Computed values

Formula & Space group & Theory & Remark & Result \\
\hline
Ta4Co2Se13 & C2/m, no. 12 & r²SCAN+rVV10 & - & net magnetic moment μ 0.00 Bohr magnetons per atom \\
KCuTe & P63/mmc & r²SCAN+rVV10 & - & formation enthalpy -0.69 eV/atom \\
AlHg2AgS4 & I-42m, no. 121 & DFT-HSE06 & - & calculated direct band gap 1.57 eV; calculated energy gap including spin-orbit interaction 1.54 eV \\
Y5Nb2O12 & C2/m & r²SCAN+rVV10 & - & largest site-resolved magnetic moment 0.18 Bohr magnetons; μ_0M_s 0.00 T; energy change from FM to the most stable non-FM ordering -19 meV per magnetic atom \\
Cu13Si2(031) surface & P-1, no. 2 & RPBE & on (031), C next to Cu, O to Cu and Si & final-state energy E_FS for CO2 dissociation (adjacent fragments, RPBE) 0.47 eV \\
ZnCd2Te2Se & Imm2, no. 44 & DFT-r2SCAN & - & calculated direct band gap 1.00 eV \\
WTaB(101) surface & Cmcm, no. 63 & DFT-r2SCAN & - & vacuum work function 4.80 eV \\
TlNb6Te8 & P-3 & DFT-r2SCAN & - & density 7.91 g/cc; energy relative to competing phases 4 meV/atom; cohesive energy 4.45 eV/atom; density of states at the Fermi level 0.35 per eV per atom \\